Computed values

| compound | space group | method | hole mass (harmonic mean over directions) [m_e] | highest zone-centre vibration of the computed cell [cm⁻¹] |
|---|---|---|---|---|
| orthorhombic YScAl₂N₄ | Cmmm | PBEsol | 0.262 | 731.9 |